DFT results

sodium lutetium palladium oxide NaLuPd6O8 (space group Pm-3), at the r2SCAN equilibrium geometry by r2SCAN + Boltzmann transport with a constant mean free path (remark: not checked against measurements; it has a gap, or nearly one, in some functional, so may be no metal) → three-axis average of the transverse orbital MR at a field-mean free path product of 100 T nm 5.2 %, three-axis average of the transverse orbital MR at a field-mean free path product of 1000 T nm 140 %, ordinary (orbital) longitudinal magnetoresistance averaged over three axes at a field–mean-free-path product of 100 T nm 2.0 %, ordinary (orbital) longitudinal magnetoresistance averaged over three axes at a field–mean-free-path product of 1000 T nm 23 %
yttrium osmium boride Y3Os8B6 (space group Fmmm), r2SCAN-relaxed structure, a < b < c by LAK + Boltzmann transport with a constant mean free path (remark: not checked against measurements) → three-axis average of the transverse orbital MR at a field-mean free path product of 100 T nm 3.8 %, three-axis average of the transverse orbital MR at a field-mean free path product of 1000 T nm 79 %, ordinary (orbital) longitudinal magnetoresistance averaged over three axes at a field–mean-free-path product of 100 T nm 1.8 %, ordinary (orbital) longitudinal magnetoresistance averaged over three axes at a field–mean-free-path product of 1000 T nm 27 %